At the r2SCAN level, monoclinic CdHg₄Se₂Te₃ in C2/m, #12 shows a d_min(Cd–first shell) of 2.923 Å and a longest Cd–X distance (X = first-shell neighbor) of 2.943 Å.
According to HSE06, monoclinic Cd₅SSeTe₃ in Cm, #8 has a d_min(Cd–first shell) of 2.567 Å and a longest Cd–X distance (X = first-shell neighbor) of 2.844 Å.
According to r2SCAN, monoclinic UCd₂O₅ in C2/c, #15 (+3% biaxial strain in the (001) plane, other dimensions held) (remark: doubtful: two programs disagree under PBEsol) has a d_min(Cd–first shell) of 2.229 Å and a longest Cd–X distance (X = first-shell neighbor) of 2.523 Å.
According to r2SCAN, Ag10AlCd in C2/m has a d_min(Cd–first shell) of 2.915 Å and a longest Cd–X distance (X = first-shell neighbor) of 2.967 Å.
According to r2SCAN, monoclinic Ti₂CdI₄ in C2/m, #12 has a d_min(Cd–first shell) of 3.735 Å and a longest Cd–X distance (X = first-shell neighbor) of 4.096 Å.
According to HSE06, CdBH5 in C2/c has a d_min(Cd–first shell) of 1.836 Å and a longest Cd–X distance (X = first-shell neighbor) of 1.836 Å.
According to r2SCAN, monoclinic Cd₃Hg₂Se₂Te₃ in Cm, #8 has a d_min(Cd–first shell) of 2.655 Å and a longest Cd–X distance (X = first-shell neighbor) of 2.828 Å.